Computed values

transition-state theory on optB88-vdW//r2SCAN+rVV10 predicts that the reaction [C4H9S]* + HfCl4 → Cl* + [C4H9S]HfCl3 at a full inhibitor layer of butanethiol (bound by BuSH → C4H9S* + ½ H2; 5.3 per nm²) on W(110), with half a layer of O in threefold hollows (2×1) (1.70 nm² cell, gas at 10 Pa) (remark: not checked against measurements; from a constrained structure, not a true saddle; with estimated vibrations) has an Arrhenius activation energy for reaction from the adsorbed state (250 °C) of 3.98 eV, a log10 of the rate constant from the adsorbed state in s⁻¹ at 250 °C of -26.0 and a log10 of the reaction probability per surface collision at 250 °C of -38.6. HSE06-D3(BJ)//r2SCAN+rVV10 predicts that the reaction Hf(NEtMe)4 → HfC12H32N4(H)* (in which the surface's O-H bond parts, with what it took from the surface in brackets; Hf(NEtMe)4 = tetrakis(ethylmethylamido)hafnium) on amorphous HfO2 with 6.7 OH per nm² (1.19 nm² cell) (remark: not checked against measurements; one patch of a glass that a learned potential made) has a reaction energy to the adsorbed products, relative to the separated reactants of -3.00 eV. transition-state theory on optB88-vdW//r2SCAN+rVV10 gives the reaction Hf(NMe2)4 → C8H23HfN4* + H* (by C-H scission; Hf(NMe2)4 = tetrakis(dimethylamido)hafnium) at a full inhibitor layer of CF3C2H4SH (bound by CF3C2H4SH → C3H4SF3* + ½ H2; 5.7 per nm²) on pristine Ru(0001) (1.57 nm² cell, gas at 10 Pa) (remark: not checked against measurements; a surface atom is drawn up, over an unknown barrier; from a constrained structure, not a true saddle; the final products' energy is unknown; with estimated vibrations) a log10 of net reaction events per site per second at 150 °C, disregarding competing reactions of -62.2, a log10 of net reaction events per site per second at 250 °C, disregarding competing reactions of -51.6 and a log10 of net reaction events per site per second at 350 °C, disregarding competing reactions of -44.4. transition-state theory on r2SCAN+rVV10 predicts that the reaction Mo(CO)3(cht·H)* + H2 → MoH(CO)3* + cht·H2 on methylated amorphous SiO2 (a model of SiOCH), with 2.8 Si-CH3 and 1.4 OH per nm², carrying the product of O-H* + Mo(cht)(CO)3 → O-Mo(CO)3(cht·H)* (1.45 nm² cell, gas at 10 Pa) (remark: not checked against measurements; one patch of a glass that a learned potential made; the precursor's own reaction is doubtful; the slab may have a lower form; with estimated vibrations) has an Arrhenius activation energy of the gaseous product's desorption step, 250 °C of 0.92 eV, a log10(ν_des / s⁻¹) of the gaseous product at 250 °C of 19.5 and a log10 of the desorption rate constant of the gaseous product in s⁻¹ at 250 °C of 10.7. r2SCAN+rVV10 predicts that the reaction Ru(chd)(CO)3 → C9H7O3Ru* + H* (by C-H scission, on the surface's metal atoms; Ru(chd)(CO)3 = tricarbonyl(1,3-cyclohexadiene)ruthenium) at a full inhibitor layer of aniline (bound by aniline → C6H6N* + ½ H2; 4.5 per nm²), less one molecule per cell, on clean TiN(100) surface (1.78 nm² cell) (remark: not checked against measurements; from a constrained structure, not a true saddle) has a transition-state energy relative to the separated reactants of 1.83 eV, a surface reaction barrier starting from the adsorbed state of 2.43 eV and a change in transition-state energy on inhibition, inhibited minus uninhibited, most favourable site on each surface of 2.18 eV. r2SCAN+rVV10 gives the reaction Ge-H* + MoOCl4 → Ge-(MoOCl4·H)* on Ge(100)-(2×1):H with one H per dimer atom (1.28 nm² cell) (remark: this method missed its lab check on barriers; a higher saddle may lie on the way) a transition-state energy relative to the separated reactants of 0.07 eV. r2SCAN+rVV10 gives the reaction Hf(MeCp)2Me(OMe) → HfC13H17O(Cl)* + CH3* (in which the surface's Si-Cl bond parts, with what it took from the surface in brackets; Hf(MeCp)2Me(OMe) = methoxo(methyl)bis(methylcyclopentadienyl)hafnium) on Si(100)-(2×1):Cl with one Cl per dimer atom (1.18 nm² cell) (remark: not checked against measurements; a product has no bond to the surface, and might desorb) a reaction energy to the adsorbed products, relative to the separated reactants of -1.82 eV. ωB97M-V//r2SCAN+rVV10 gives the reaction MoCl5 → MoCl4* + Cl* on hydroxylated (0001) surface of hexagonal La2O3 with 10.0 OH groups per nm² (1.20 nm² cell) (remark: r2SCAN+rVV10 missed its lab check on barriers; a higher saddle may lie on the way; a lower path may exist; other bonds change too; the slab has a lower form; the surface has many forms, and lower ones may exist) a transition-state energy relative to the separated reactants of -4.49 eV. optB88-vdW//r2SCAN+rVV10 gives the reaction Hf(NMe2)4 → Hf(NMe2)3* + NMe2* (Hf(NMe2)4 = tetrakis(dimethylamido)hafnium) at a full inhibitor layer of 1,3-diisopropylimidazol-2-ylidene (bound by IiPr → IiPr*; 1.3 per nm²) on pristine Cu(111) (1.48 nm² cell) (remark: not checked against measurements; the inhibitors move aside, over an unknown barrier) a reaction energy to the adsorbed products, relative to the separated reactants of 0.90 eV. rev-vdW-DF2//r2SCAN+rVV10 predicts that the reaction [C4H9O3P]H* + MoCl5 → [C4H9O3P]MoCl4* + HCl at a full inhibitor layer of butylphosphonic acid (bound by BuPO3H2 → PC4H10O3* + ½ H2; 5.2 per nm²) on bare cubic TaN(100), distorted (1.54 nm² cell) (remark: not checked against measurements; its electronic state is in doubt; the adsorbed precursor is ionized, so this holds only at about one per cell; the ideal slab's distortion is peculiar to this cell) has a surface reaction barrier starting from the adsorbed state of 2.98 eV. transition-state theory on rev-vdW-DF2//r2SCAN+rVV10 gives the reaction Ru(EtCp)2 → Ru(EtCp)* + EtCp* (opening one of the surface's Si-N bonds; Ru(EtCp)2 = bis(ethylcyclopentadienyl)ruthenium) on amorphous Si3N4 slab terminated by F (4.3 per nm²) and NH (4.3 per nm²) (1.16 nm² cell, gas at 10 Pa) (remark: this method missed its lab check on sticking probabilities; crowded by its periodic images; its edge-sharing tetrahedra may be unusually reactive; one patch of a glass that a learned potential made; the product can fall back, so it assumes a further step that takes 1 s; the slab has a lower form; with estimated vibrations) a log10 of net reaction events per site per second at 150 °C, disregarding competing reactions of -34.5, a log10 of net reaction events per site per second at 250 °C, disregarding competing reactions of -30.5, a log10 of net reaction events per site per second at 350 °C, disregarding competing reactions of -27.8 and a log10 of net reaction events per site per second at 450 °C, disregarding competing reactions of -25.8. transition-state theory on r2SCAN+rVV10 predicts that H2 adsorbed on Cu2O(100) with 5.6 bridging OH per nm² (a model of copper's native oxide), carrying the product of MoCp2H2 → MoH(C5H5)2* + H* (1.43 nm² cell, gas at 10 Pa) (remark: not checked against measurements) has a log10(θ) at adsorption-desorption equilibrium for the intact molecule, 250 °C, reactions ignored of -7.1. rev-vdW-DF2//r2SCAN+rVV10 gives bis(ethylcyclopentadienyl)ruthenium adsorbed on a full inhibitor layer of (dimethylamino)trimethylsilane (bound by SiMe3(NMe2) → SiC5H14N* + ½ H2; 2.0 per nm²), less one molecule per cell, on bare tetragonal W2N(001), of the β-Mo2N type (1.46 nm² cell) (remark: not checked against measurements; its electronic state is in doubt; the slab has a lower form) an adsorption energy of the intact molecule, negative when bound of -0.76 eV.